First-principles data

Formula	Symmetry	Functional	Shear modulus of elasticity [GPa]	Young's modulus of elasticity [GPa]	Poisson coefficient	D_calc [g cm⁻³]	Bulk modulus −V(∂P/∂V) [GPa]	Universal anisotropy index A^U	expt.
Ba2HoCu4O8	Cmmm	r2SCAN	51.0	134	0.31	6.81	112	2.0	density 6.7 g/cm³
MgIrSn	Pnma, #62	r2SCAN	41.2	108	0.31	8.98	87.7	1.1	-
C10H10BrNS	P-1, #2	r2SCAN+rVV10	4.6	12.3	0.33	1.73	11.8	2.5	-
Sb4Te2Se	R-3m, #166	r2SCAN+rVV10	20.7	51.4	0.24	6.28	29.1	2.3	-
schafarzikite-type MgSb2O4	-	r2SCAN	24.3	64.0	0.31	5.11	56.4	4.4	density 5.09 g/cm³
Rh5IrPd2	I4/mmm, #139	r2SCAN	128	330	0.29	13.6	259	0.24	-
MgNi2Sn2	Pmmn, #59	r2SCAN	53.9	138	0.28	7.32	102	0.10	-
YSc2Mg6	P6/mmm, #191	r2SCAN	28.7	70.7	0.23	2.46	44.0	0.70	-
Y3MgSc3S8	R-3m	r2SCAN	56.9	141	0.24	3.71	89.1	0.72	-
AcCuOS	P4/nmm	r2SCAN	39.8	103	0.30	7.74	83.7	0.24	-
Zr3MnN	Cmcm	r2SCAN	76.3	189	0.24	6.58	119	0.12	-
yttrium monosilicide	Cmcm, #63	r2SCAN	65.9	159	0.20	4.45	88.9	0.23	YSi (BCr type, Cmcm): density 4.54 g/cm³
WMnRhIr	Pmmm, #47	r2SCAN	136	343	0.26	15.8	234	0.68	-
YRu2Si2	I4/mmm, #139	r2SCAN	88.0	223	0.27	6.97	159	0.21	-
Ru2O5	C2/c, #15	r2SCAN	97.2	245	0.26	6.33	169	1.0	-
Ta5Sn2Si	I4/mcm	r2SCAN	97.0	249	0.28	13.6	192	0.22	-
Zr4ZnGaN2	P-6m2, #187	r2SCAN	90.3	225	0.24	6.77	146	0.09	-
Na4SiSe4	Pnma, #62	r2SCAN+rVV10	12.3	31.3	0.27	3.17	22.2	0.31	-
MoPd3Cu2	P4/mmm, #123	r2SCAN	76.2	202	0.33	10.9	195	1.1	-
ScTa5C6	C2/m	r2SCAN	229	551	0.21	12.6	312	0.14	-
ZrV2Ru3	P4/mmm, #123	r2SCAN	80.7	216	0.34	9.31	223	0.41	-
Zr4VRu5	P4/mmm, #123	r2SCAN	86.1	226	0.31	9.24	199	0.34	-
V2CrCoIr2Al2	P-4m2	r2SCAN	117	297	0.26	10.3	209	0.40	-
NiRhSn2	P-3m1, #164	r2SCAN	49.9	133	0.33	9.16	133	1.7	-